First-principles data

According to PET-MAD-S 1.6 (machine-learned potential), Ag2PbZrS2Se2 (space group C2) has a VRH shear modulus G of 6.98 GPa, an isotropic Young's modulus in the Voigt–Reuss–Hill (VRH) scheme of 19.22 GPa, a Voigt-Reuss-Hill Poisson ratio ν$_{VRH}$ of 0.378, an aggregate compressional wave velocity V$_{P}$ of 2.455 km/s, a v$_{t}$ (polycrystal) of 1.089 km/s and a Debye temperature from elastic constants of 123.5 K. According to PET-OMAD-S (machine-learned potential), CuAl2AsSe2 (space group I-4m2) has a VRH shear modulus G of 28.06 GPa, an isotropic Young's modulus in the Voigt–Reuss–Hill (VRH) scheme of 74.24 GPa, a single-crystal elastic constant C11 of 117.2 GPa, a single-crystal elastic constant C12 of 37.80 GPa, a single-crystal elastic constant C13 of 57.51 GPa and a single-crystal elastic constant C33 of 89.93 GPa. At the MACE-MPA-0 (machine-learned potential) level, CoPdCu (space group Imm2) shows a VRH shear modulus G of 62.13 GPa, an isotropic Young's modulus in the Voigt–Reuss–Hill (VRH) scheme of 164.2 GPa, a Voigt-Reuss-Hill Poisson ratio ν$_{VRH}$ of 0.321, an aggregate compressional wave velocity V$_{P}$ of 4.921 km/s, a v$_{t}$ (polycrystal) of 2.525 km/s and a Debye temperature from elastic constants of 358.1 K. At the EAM (force field) level, Mg4Cu3AgAl4 (space group P2/m) shows a VRH shear modulus G of 26.09 GPa, an isotropic Young's modulus in the Voigt–Reuss–Hill (VRH) scheme of 70.86 GPa, a highest phonon frequency at q = 0 for the cell used in the calculation of 357.9 cm⁻¹, a mixing energy relative to MgCuAl and MgAgAl in the Imma structure of 0.326 meV atom⁻¹, a Voigt-Reuss-Hill Poisson ratio ν$_{VRH}$ of 0.358 and an aggregate compressional wave velocity V$_{P}$ of 5.408 km/s. At the PET-MAD-S 1.6+D3(BJ) (machine-learned potential) level, ordered In$_{0.75}$Ga$_{0.25}$Sb (space group Pm) shows a VRH shear modulus G of 22.16 GPa, an isotropic Young's modulus in the Voigt–Reuss–Hill (VRH) scheme of 57.14 GPa, a Voigt-Reuss-Hill Poisson ratio ν$_{VRH}$ of 0.289, a Vickers hardness H$_{V}$ from an empirical formula of 3.346 GPa, an aggregate compressional wave velocity V$_{P}$ of 3.624 km/s and a v$_{t}$ (polycrystal) of 1.974 km/s. At the SevenNet-0 (machine-learned potential) level, CaLaPt$_{2}$As$_{2}$ (space group P$\bar{3}$m1) shows a VRH shear modulus G of 20.38 GPa, an isotropic Young's modulus in the Voigt–Reuss–Hill (VRH) scheme of 56.01 GPa, a single-crystal elastic constant C11 of 143.2 GPa, a single-crystal elastic constant C12 of 105.7 GPa, a single-crystal elastic constant C13 of 49.51 GPa and a single-crystal elastic constant C33 of 66.58 GPa. According to MACE-MPA-0 (machine-learned potential), ScRuNiIn (space group F$\bar{4}$3m) has a VRH shear modulus G of 52.02 GPa, an isotropic Young's modulus in the Voigt–Reuss–Hill (VRH) scheme of 138.8 GPa, a single-crystal elastic constant C11 of 182.0 GPa, a single-crystal elastic constant C12 of 118.2 GPa, a single-crystal elastic constant C44 of 72.21 GPa and a Voigt-Reuss-Hill Poisson ratio ν$_{VRH}$ of 0.334. At the PBEsol level, NaBeSb (space group P-6m2) shows a VRH shear modulus G of 19.59 GPa, an isotropic Young's modulus in the Voigt–Reuss–Hill (VRH) scheme of 49.92 GPa, a single-crystal elastic constant C11 of 124.8 GPa, a single-crystal elastic constant C12 of 33.80 GPa, a single-crystal elastic constant C13 of 3.33 GPa and a single-crystal elastic constant C33 of 48.19 GPa. At the PET-MAD-S 1.6 (machine-learned potential) level, Ba$_{2}$Zn$_{4}$AlGaCd$_{2}$ (space group Amm2) shows a VRH shear modulus G of 17.56 GPa, an isotropic Young's modulus in the Voigt–Reuss–Hill (VRH) scheme of 46.33 GPa, a Voigt-Reuss-Hill Poisson ratio ν$_{VRH}$ of 0.319, an aggregate compressional wave velocity V$_{P}$ of 3.313 km/s, a v$_{t}$ (polycrystal) of 1.707 km/s and a Debye temperature from elastic constants of 198.3 K. At the PET-OMat-S (machine-learned potential) level, InGa$_{3}$Al$_{4}$P$_{8}$ (space group R3m) shows a VRH shear modulus G of 45.07 GPa, an isotropic Young's modulus in the Voigt–Reuss–Hill (VRH) scheme of 112.9 GPa, a single-crystal elastic constant C11 of 143.1 GPa, a single-crystal elastic constant C12 of 46.26 GPa, a single-crystal elastic constant C13 of 37.57 GPa and a single-crystal elastic constant C33 of 156.8 GPa. At the rVV10 level, Pt2GeO6 (space group C2/m) shows a VRH shear modulus G of 48.39 GPa, an isotropic Young's modulus in the Voigt–Reuss–Hill (VRH) scheme of 121.6 GPa and a Voigt-Reuss-Hill Poisson ratio ν$_{VRH}$ of 0.256. According to PET-OMat-S (machine-learned potential), Sc$_{3}$HfCu$_{2}$ (space group P4/mmm) has a VRH shear modulus G of 38.10 GPa, an isotropic Young's modulus in the Voigt–Reuss–Hill (VRH) scheme of 99.00 GPa, a single-crystal elastic constant C11 of 123.4 GPa, a single-crystal elastic constant C12 of 59.45 GPa, a single-crystal elastic constant C13 of 65.86 GPa and a single-crystal elastic constant C33 of 111.0 GPa.